DFT results

formula & space group & system & method & remark & result \\
\hline
Ag2O14S3SeTa2 & #6 & - & rev-vdW-DF2 & doubtful & hole mass (harmonic mean over directions) 4.024 m_e \\
Ruddlesden-Popper Ba2ZrO4 & I4/mmm & Sn substituting for Zr, 1 in 5 & DFT (PBEsol) & - & calculated widest gap near the Fermi level 3.440 eV; calculated gap between filled and empty levels 3.440 eV \\
Br6MgSc2 & #12 & neutral Sc vacancy, 27-atom cell, μi = μi(pure element) & DFT (LDA) & doubtful: it includes the strain energy of another functional's geometry & formation energy 1.0 eV \\
MAX-phase CGaMo2 & - & As-for-Ga substitution, 1 in every 8 substituted & DFT (PBEsol) & - & density of states within about 0.4 eV of the Fermi level 0.554 states/eV per atom \\
AlFe5Ti4(110) surface & #123 & 8.2 Å thick film & EAM (force field) & - & surface energy 1.7 J/m2 \\
Sn3Ge5SeTe7 & P1 & S substituting for Te (site 2 of 7), 1 in 14 & HSE12 & - & calculated widest gap near the Fermi level 0.668 eV; calculated gap between filled and empty levels 0.668 eV \\
K2SrZn2S4 & C2/m & (010) surface, 8.0 Å film & DFT (r2SCAN) & - & electron affinity 2.4 eV \\
Cu2O3Sr & #65 & - & hybrid DFT (HSE06) & - & density of states within about 0.4 eV of the Fermi level 0.241 states/eV per atom \\
AuC2Cs(110) surface & #123 & 16.7 Å thick film & DFT (r2SCAN) & - & electron affinity 2.7 eV \\
Pt7Pd2 & P-31m & (0001) surface, 20.3 Å film & DFT (PBEsol) & - & surface energy 1.8 J/m2 \\
O6SnV2 & #162 & neutral Li interstitial, 27-site supercell & AM05 & - & density of states within about 0.4 eV of the Fermi level 0.443 states/eV per atom; spin polarisation near the Fermi level 69.52 %; net spin moment of the cell 6.61 μB; largest spin moment on one atom 0.973 μB \\
L12 Ir3Nb & - & W-for-Nb substitution, 1 in every 8 substituted & OFR2 & - & density of states within about 0.4 eV of the Fermi level 0.398 states/eV per atom \\
CaNi5Sc4(101) surface & #123 & 12.4 Å thick film & DFT (r2SCAN) & - & density of states within about 0.2 eV of the Fermi level 0.708 states/eV per atom \\
Mg2PbS3 & - & (11-20) slab, ~8 Å thick, indexed on the ordered crystal's axes, outermost Pb replaced by Sn & DFT (PBEsol) & - & electron affinity 3.5 eV \\
Mg8ScPt6 & R-3 & (11-20) surface, 7.7 Å film & hybrid DFT (HSE06) & - & density of states within about 0.2 eV of the Fermi level 0.333 states/eV per atom \\
BeCu2I4 & I-42m & (101) surface, 15.8 Å film & SevenNet-0 (machine-learned potential) & - & surface energy 0.1 J/m2 \\
CoHfSi & #129 & - & DFT (PBEsol) & - & lowest optical phonon at the zone centre (negative if imaginary) 108.0 cm⁻¹ \\
BaGaZn & #194 & Ca-for-Ba substitution, 1 in every 8 substituted & DFT (r2SCAN) & - & substitution energy 0.1 eV \\
Sc5Si3 & P63/mcm & neutral Sc vacancy (8-fold site), 32-atom cell & DFT (PBEsol) & - & density of states within about 0.4 eV of the Fermi level 0.675 states/eV per atom \\
RuSn2Y(001) surface & #63 & 7.4 Å thick film & MS0 & doubtful: it includes the strain energy of another functional's geometry & surface energy 1.3 J/m2 \\
TaVMoC2 & R3m & (11-20) surface, 6.0 Å film & hybrid DFT (HSE06) & - & calculated band gap 0.0 eV \\
O7Si2V2 & #227 & N-for-O substitution (next to 2 Si), 1 in every 28 substituted & hybrid DFT (HSE06) & - & calculated widest gap near the Fermi level 2.145 eV; calculated gap between filled and empty levels 2.145 eV; net spin moment of the cell 15 μB; largest spin moment on one atom 1.695 μB \\
AgPS & #62 & - & r2SCAN+rVV10 & - & calculated band gap 0.3 eV \\
As3In5P2 & #8 & neutral In vacancy (site 5 of 5), 30-atom cell, μi = μi(pure element) & revTPSS & doubtful: it includes the strain energy of another functional's geometry & formation energy 3.3 eV \\
VTe2 (vanadium ditelluride) & #187 & Sb-for-Te substitution (site 1 of 4), dopant: Sb, 4.17% & MGGAC & - & density of states within about 0.4 eV of the Fermi level 0.393 states/eV per atom; spin polarisation near the Fermi level 67.02 %; net spin moment of the cell 13.07 μB; largest spin moment on one atom 1.550 μB \\
Hf2S7TeZr2 & #6 & - & r2SCAN+D3(BJ) & - & density of states within about 0.4 eV of the Fermi level 0.133 states/eV per atom \\
B2BeMg2Rh5 & #127 & - & optPBE-vdW & - & density of states within about 0.4 eV of the Fermi level 0.358 states/eV per atom \\
BiGe5La8 & #82 & neutral Ge vacancy (site 1 of 2), 28-atom cell, μi = μi(pure element) & DFT (r2SCAN) & - & formation energy 3.1 eV \\
Ba3HfP6Zr2 & #12 & - & DFT (r2SCAN) & - & density 5.338 g/cm³; mean distance to the nearest neighbour 2.814 Å; lattice constant a 6.897 Å; lattice constant b 11.95 Å; lattice constant c 7.595 Å; β of the conventional cell 107.6 ° \\
Co9Ta2W & #123 & neutral Ta vacancy, 48-atom cell, μi = μi(pure element) & DFT (PBEsol) & - & formation energy 4.6 eV \\
Al6BaRh & #123 & neutral antisite Al on the Rh sublattice, 32-atom cell, μi = μi(pure element) & DFT (PBEsol) & doubtful & formation energy 2.2 eV \\
BiInMn2O6 & #146 & - & r2SCAN+rVV10 & - & calculated gap between filled and empty levels 0.155 eV \\